DFT results

Compound, System, Theory, Remark, Result
"amorphous multicomponent oxide with In, Ga and Zn cations in a mole ratio of 4:1:1", "O atom (bonded to 2 In, 1 Ga and 1 Zn at 1.89 to 2.40 Å), no defects, quench #3", r²SCAN with semicore states, such values missed their lab check; a learned potential made the glass, quadrupole coupling C_Q of ¹⁷O 2.01 MHz
amorphous InGaZnO4 of low density (4.75 g/cm³), "O atom (of a hydroxyl; neighbours Zn at 2.12 Å (which has 3 O), In at 2.18 Å (5 O), In at 2.32 Å (5 O); H at 0.967 Å; 0.97 Å from the defect) at interstitial H (charge -1; as a hydroxyl; nearest metals In at 2.5 Å, Zn at 2.6 Å, In at 2.8 Å, Zn at 2.8 Å and Zn at 2.8 Å)", HSE06 on r²SCAN geometries, "such values missed their lab check; a learned potential made the glass; metals trap two of the electrons, and in HSE06 such forms are almost never as stable as charge +1; includes a lasting rearrangement of the glass", quadrupole coupling C_Q of ¹⁷O -6.41 MHz; field-gradient asymmetry η 0.18
"amorphous multicomponent oxide with In, Ga and Zn cations in a mole ratio of 1:3:2", "O atom (of a hydroxyl; neighbours Ga at 1.99 Å (which has 5 O), Ga at 2.00 Å (4 O), In at 2.44 Å (6 O); H at 0.970 Å; 0.97 Å from the defect) at interstitial H (charge +1; as a hydroxyl; nearest metals Ga at 2.5 Å, Ga at 2.6 Å, In at 2.9 Å, In at 3.3 Å and Zn at 3.5 Å)", LAK on r²SCAN geometries, such values missed their lab check; a learned potential made the glass, quadrupole coupling C_Q of ¹⁷O -6.75 MHz; field-gradient asymmetry η 0.28
"amorphous multicomponent oxide with In, Ga and Zn cations in a mole ratio of 3:1:2", "O atom (bonded to 2 In and 2 Zn; 3.89 Å from the defect) at interstitial H (charge -1; as H on metal; nearest metals Ga at 1.8 Å, In at 1.8 Å, Zn at 2.9 Å, In at 3.0 Å and In at 3.3 Å)", r2SCAN, such values missed their lab check; a learned potential made the glass; usually not the lowest form at this charge, quadrupole coupling C_Q of ¹⁷O 2.15 MHz; field-gradient asymmetry η 0.39
amorphous In-Zn mixed oxide with a molar In-to-Zn ratio of 1:3, "O atom (bonded to 4 Zn; 3.00 Å from the defect) at interstitial H (charge -1; as H on metal; nearest metals Zn at 1.7 Å, Zn at 1.7 Å, Zn at 2.6 Å, In at 3.0 Å and Zn at 3.1 Å)", HSE06 on r²SCAN geometries, such values missed their lab check; a learned potential made the glass; usually not the lowest form at this charge; includes a lasting rearrangement of the glass, quadrupole coupling C_Q of ¹⁷O 2.47 MHz
amorphous In-Ga mixed oxide with a molar In-to-Ga ratio of 3:1, "O atom (bonded to 2 In and 1 Ga at 1.93 to 2.14 Å), no defects, quench #4", r2SCAN, such values missed their lab check; a learned potential made the glass, quadrupole coupling C_Q of ¹⁷O 5.80 MHz; field-gradient asymmetry η 0.28
amorphous In-Ga-Zn oxide (In:Ga:Zn = 2:1:2), "O atom (bonded to 1 In, 1 Ga and 2 Zn at 1.85 to 2.38 Å), defect-free, quenched sample 1", r2SCAN, such values missed their lab check; a learned potential made the glass, quadrupole coupling C_Q of ¹⁷O 2.63 MHz; field-gradient asymmetry η 0.23
"amorphous multicomponent oxide with In, Ga and Zn cations in a mole ratio of 3:2:1", "O atom (bonded to 3 In and 1 Zn; 3.61 Å from the defect) at interstitial H (charge -1; as a hydroxyl; nearest metals In at 2.6 Å, In at 2.7 Å, In at 2.9 Å, In at 2.9 Å and Ga at 3.2 Å)", r2SCAN, "such values missed their lab check; a learned potential made the glass; it may ionize in a larger cell; metals trap two of the electrons, and in HSE06 such forms are almost never as stable as charge +1", quadrupole coupling C_Q of ¹⁷O 3.64 MHz; field-gradient asymmetry η 0.17
amorphous In-Ga-Zn oxide (In:Ga:Zn = 3:1:1), "O atom (bonded to 2 Ga and 1 Zn at 1.80 to 1.95 Å), defect-free, quenched sample 2", r2SCAN, such values missed their lab check; a learned potential made the glass, quadrupole coupling C_Q of ¹⁷O 4.80 MHz; field-gradient asymmetry η 0.65
amorphous In-Ga-Zn oxide (In:Ga:Zn = 1:1:2), "O atom (bonded to 1 In, 1 Ga and 1 Zn; 3.44 Å from the defect) at interstitial H (charge +1; as a hydroxyl; nearest metals Ga at 2.4 Å, Ga at 2.6 Å, In at 2.8 Å, Zn at 3.1 Å and In at 3.3 Å)", HSE06 on r²SCAN geometries, such values missed their lab check; a learned potential made the glass, quadrupole coupling C_Q of ¹⁷O 4.26 MHz
"amorphous multicomponent oxide with In, Ga and Zn cations in a mole ratio of 4:2:3", "O atom (bonded to 2 In and 2 Zn; 3.20 Å from the defect) at an O vacancy (charge +2; the missing O was bonded to 2 In and 2 Zn; nearest metals In at 2.2 Å, Zn at 2.3 Å, Zn at 2.4 Å, In at 2.5 Å and In at 3.4 Å)", r2SCAN, such values missed their lab check; a learned potential made the glass, quadrupole coupling C_Q of ¹⁷O 2.77 MHz; field-gradient asymmetry η 0.58
amorphous In-Ga mixed oxide with a molar In-to-Ga ratio of 1:2, "O atom (bonded to 3 Ga at 1.84 to 1.96 Å) (the lower in coupling of 2 such), no defects, quench #2", LAK on r²SCAN geometries, such values missed their lab check; a learned potential made the glass, quadrupole coupling C_Q of ¹⁷O 4.91 MHz
"amorphous multicomponent oxide with In, Ga and Zn cations in a mole ratio of 1:3:6", "O atom (bonded to 3 Ga at 1.87 to 1.91 Å), no defects, quench #3", r2SCAN, such values missed their lab check; a learned potential made the glass, quadrupole coupling C_Q of ¹⁷O 5.63 MHz; field-gradient asymmetry η 0.35
"amorphous multicomponent oxide with In, Ga and Zn cations in a mole ratio of 2:1:1", "O atom (bonded to 1 Ga and 2 Zn; to 2 Ga and 2 Zn without the defect; 3.05 Å from the defect) at an O vacancy holding one H (charge -1; as H on metal; the missing O was bonded to 2 In and 2 Zn; nearest metals Zn at 1.5 Å, Zn at 2.1 Å, In at 2.5 Å, In at 2.5 Å and In at 2.9 Å)", LAK on r²SCAN geometries, "such values missed their lab check; a learned potential made the glass; it may ionize in a larger cell; metals trap two of the electrons, and in HSE06 such forms are almost never as stable as charge +1; includes a lasting rearrangement of the glass", quadrupole coupling C_Q of ¹⁷O 2.54 MHz
"amorphous multicomponent oxide with In, Ga and Zn cations in a mole ratio of 5:1:3", "O atom (bonded to 2 In and 1 Ga; 3.68 Å from the defect) at an O vacancy (charge 0; the missing O was bonded to 2 In, 1 Ga and 1 Zn; nearest metals Ga at 1.7 Å, Zn at 1.7 Å, In at 2.5 Å, In at 3.0 Å and Ga at 3.5 Å)", LAK on r²SCAN geometries, such values missed their lab check; a learned potential made the glass, quadrupole coupling C_Q of ¹⁷O 4.40 MHz
amorphous In-Zn mixed oxide with a molar In-to-Zn ratio of 1:5, "O atom (bonded to 4 Zn; 3.93 Å from the defect) at interstitial H (charge +1; as a hydroxyl; nearest metals Zn at 2.5 Å, Zn at 2.5 Å, Zn at 2.6 Å, Zn at 2.7 Å and Zn at 2.8 Å)", r2SCAN, such values missed their lab check; a learned potential made the glass; includes a lasting rearrangement of the glass, quadrupole coupling C_Q of ¹⁷O 2.48 MHz; field-gradient asymmetry η 0.47
"amorphous multicomponent oxide with In, Ga and Zn cations in a mole ratio of 10:1:1", "O atom (bonded to 3 In and 1 Ga; 3.71 Å from the defect) at an O vacancy holding two H (charge 0; as two H on metals; the missing O was bonded to 3 In; nearest metals In at 1.7 Å, In at 2.3 Å, In at 2.3 Å, In at 3.1 Å and In at 3.6 Å)", r2SCAN, such values missed their lab check; a learned potential made the glass, quadrupole coupling C_Q of ¹⁷O 2.11 MHz; field-gradient asymmetry η 0.68
amorphous In-Ga-Zn oxide (In:Ga:Zn = 5:1:6), "O atom (neighbours Zn at 1.96 Å (which has 4 O), Ga at 1.99 Å (3 O), Zn at 2.00 Å (4 O), Zn at 2.09 Å (4 O); 3.05 Å from the defect) at an O vacancy (charge 0; the missing O was bonded to 1 In, 1 Ga and 1 Zn; nearest metals Ga at 1.5 Å, Zn at 1.7 Å, In at 2.4 Å, Zn at 3.2 Å and In at 3.7 Å)", r2SCAN, such values missed their lab check; a learned potential made the glass, quadrupole coupling C_Q of ¹⁷O -2.15 MHz; field-gradient asymmetry η 0.64
amorphous Ga₂O₃ (a-Ga₂O₃), "O atom (bonded to 4 Ga; 3.23 Å from the defect) at an O vacancy (charge 0; the missing O was bonded to 4 Ga; nearest metals Ga at 1.4 Å, Ga at 2.0 Å, Ga at 2.1 Å, Ga at 2.2 Å and Ga at 3.4 Å)", HSE06 on r²SCAN geometries, such values missed their lab check; a learned potential made the glass, quadrupole coupling C_Q of ¹⁷O -2.18 MHz
"amorphous multicomponent oxide with In, Ga and Zn cations in a mole ratio of 1:2:1", "O atom (bonded to 1 In, 1 Ga and 1 Zn; 3.58 Å from the defect) at interstitial H (charge -1; as a hydroxyl; nearest metals Zn at 2.4 Å, Ga at 2.5 Å, Zn at 2.6 Å, Ga at 2.7 Å and Zn at 2.7 Å)", LAK on r²SCAN geometries, "such values missed their lab check; a learned potential made the glass; it may ionize in a larger cell; metals trap two of the electrons, and in HSE06 such forms are almost never as stable as charge +1", quadrupole coupling C_Q of ¹⁷O 5.60 MHz
"amorphous multicomponent oxide with In, Ga and Zn cations in a mole ratio of 1:4:1", "O atom (bonded to 3 Ga; 2.43 Å from the defect) at interstitial H (charge -1; as H on metal; nearest metals Zn at 1.6 Å, Ga at 1.8 Å, Ga at 2.7 Å, Ga at 3.4 Å and Ga at 3.4 Å)", r2SCAN, such values missed their lab check; a learned potential made the glass; usually not the lowest form at this charge, quadrupole coupling C_Q of ¹⁷O 5.52 MHz; field-gradient asymmetry η 0.32